PbIr2S6 [P-31m] / DFT-PBEsol / average DOS within approximately ±0.2 eV of the Fermi level: 0.931 states/eV per atom / G_VRH: 23.91 GPa / Hill-averaged Young's modulus: 65.10 GPa / second-order elastic constant C11: 145.2 GPa / second-order elastic constant C12: 88.96 GPa / second-order elastic constant C13: 59.53 GPa
orthorhombic Au1 Ba1 O2 [Cmmm, No. 65] / DFT (LDA) / average DOS within approximately ±0.2 eV of the Fermi level: 0.333 states/eV per atom
trigonal Se4 Sn1 Te2 W2 [P3m1, No. 156] / DFT-r2SCAN / average DOS within approximately ±0.2 eV of the Fermi level: 0.190 states/eV per atom
monoclinic Nb2 Pt1 S4 Se2 [C2/m, No. 12], -1.2% biaxial strain in the (010) plane / rVV10 / average DOS within approximately ±0.2 eV of the Fermi level: 0.188 states/eV per atom / elastic strain energy: 2.196 meV/atom / half-trace of the in-plane stress tensor (compression negative): -1.452 GPa
tetragonal Ce1 Ni2 P2 [I4/mmm, No. 139], -1.6% biaxial strain in the (100) plane / DFT-PBEsol (remark: doubtful: the average over energy may be far from the value at the Fermi level itself, and can even change the other way) / average DOS within approximately ±0.2 eV of the Fermi level: 0.943 states/eV per atom
1T-PdSe2, +2% uniaxial strain along [1-100] / DFT-PBEsol / average DOS within approximately ±0.2 eV of the Fermi level: 0.409 states/eV per atom / mean carrier speed at the Fermi energy: 5.727 10⁵ m/s / elastic strain energy: 1.926 meV/atom / tension-positive uniaxial stress: 1.887 GPa
tetragonal Cd1 Pd4 Sb3 Sr2 [P-4m2, No. 115] / DFT-r2SCAN (remark: doubtful) / average DOS within approximately ±0.2 eV of the Fermi level: 0.392 states/eV per atom
rutile-type TaO2, -3.6% biaxial strain in the (110) plane, other dimensions held / optB88-vdW / average DOS within approximately ±0.2 eV of the Fermi level: 0.332 states/eV per atom